PBEsol gives Sr3Sb2P [P-62m] (+3.6% shear strain between [1-100] and [11-20]) an energy relative to the unstrained cell of 2.242 meV/atom and a shear stress of 0.614 GPa.
PBEsol gives Ga1 In6 N7 [R3, No. 146] (+1.2% axial strain in the [1-100] direction) an energy relative to the unstrained cell of 0.972 meV/atom and a uniaxial stress, positive in tension of 1.853 GPa.
EAM (force field) predicts that Al8 Au1 [I4/mmm, No. 139] ((100) in-plane biaxial strain of -0.75%) has an energy relative to the unstrained cell of 0.653 meV/atom and a mean in-plane stress, positive in tension of -0.851 GPa.
Vashishta (force field) gives 21H-SiC ((0001) in-plane biaxial strain of -1%) an energy relative to the unstrained cell of 3.015 meV/atom and a mean in-plane stress, positive in tension of -4.770 GPa.
PET-OMAD-S (machine-learned potential) predicts that Ca8 Co1 [Fm-3m, No. 225] (+1.5% axial strain in the [110] direction) has an energy relative to the unstrained cell of 0.774 meV/atom and a uniaxial stress, positive in tension of 0.423 GPa.
Tersoff (force field) gives Ge7 Si1 [P-4m2, No. 115] (-3% axial strain in the [001] direction) an energy relative to the unstrained cell of 7.175 meV/atom and a uniaxial stress, positive in tension of -3.370 GPa.
r²SCAN predicts that As4 Ba3 Cu2 Mg2 [P-3m1, No. 164] (+1% axial strain in the [11-20] direction) has an energy relative to the unstrained cell of 0.686 meV/atom and a uniaxial stress, positive in tension of 0.892 GPa.
PET-MAD-S 1.6 (machine-learned potential) predicts that Ba1 Mo2 O11 Se2 [Cmc2<sub>1</sub>, No. 36] ((010) in-plane biaxial strain of +1.5%) has an energy relative to the unstrained cell of 2.264 meV/atom and a mean in-plane stress, positive in tension of 1.570 GPa.
PET-OMAD-S+D3(BJ) (machine-learned potential) gives La3TaS7 [Cmcm] (+3% biaxial strain in the (001) plane, other dimensions held) an energy relative to the unstrained cell of 14.49 meV/atom and a mean in-plane stress, positive in tension of 3.141 GPa.
PET-OMat-S (machine-learned potential) predicts that Ni7 Rh1 [Fm-3m, No. 225] ((001)-plane biaxial strain: -2.4%, cell clamped out of plane) has an energy relative to the unstrained cell of 19.51 meV/atom and a mean in-plane stress, positive in tension of -12.39 GPa.
r²SCAN gives N12 P6 S1 Zn4 [I-43m, No. 217] (-4.5% axial strain in the [111] direction) an energy relative to the unstrained cell of 19.42 meV/atom and a uniaxial stress, positive in tension of -11.19 GPa.
SevenNet-l3i5 (machine-learned potential) predicts that Cu3 La2 O6 Y1 [C2/m, No. 12] ((001)-plane biaxial strain: +3%, cell clamped out of plane) has an energy relative to the unstrained cell of 20.96 meV/atom and a mean in-plane stress, positive in tension of 6.085 GPa.